Calculations on Rb2Al2Se3S in P1, no. 1 with LAK yield a formation energy from the elements of -1.37 eV per atom.

Calculations on intermetallic YScPd4Sn2 in R-3m, no. 166 with GGA-PBEsol yield a formation energy from the elements of -0.90 eV per atom.